Computed values

Formula	Symmetry	measured	Functional	Remark	Formation energy per atom [eV per atom]
Sr4Pd8Bi3Sb	#42	-	DFT-HSE06	doubtful: it includes the strain energy of another functional's geometry	-0.8
Rb2TiBr4I2	C2/m	-	AM05	doubtful: it includes the strain energy of another functional's geometry	-1.6
Zr2PtPdGa2	#187	-	DFT (LDA)	doubtful: it includes the strain energy of another functional's geometry	-0.9
CsCuZnSe2	#67	-	DFT-HSE06	-	-0.9
AgCu2Al	#99	-	DFT (LDA)	doubtful: it includes the strain energy of another functional's geometry	-0.1
Ba2SiO2S2	P21/m	-	r²SCAN+D4	-	-2.6
Sc2CoSiGe	#12	-	DFT-r2SCAN	-	-0.8
Pd2Sn2Te5Se3	#1	-	DFT-HSE06	doubtful: it includes the strain energy of another functional's geometry	-0.2
Hf5SSe8Te	#8	-	rVV10	-	-1.3
Ca2PbBr6	#162	-	PBEsol+D3	doubtful: it includes the strain energy of another functional's geometry	-1.9
Co3Pd5Ni2	#156	-	DFT-PBEsol	-	0.1
MgPb2SnSe2S2	P21/m	-	PET-OMat-S (machine-learned potential)	-	-0.7
Ni4Cu2Ag	#38	-	DFT-r2SCAN	-	0.1
Ga3N2P	Imm2	-	BEEF-vdW	doubtful: it includes the strain energy of another functional's geometry	-0.3
CsBF4	Pnma	formation enthalpy = -1887.8 kJ/mol (298 K)	DFT-HSE06	-	-3.2
Co3PtNi2	#141	-	PET-OMat-S (machine-learned potential)	-	0.0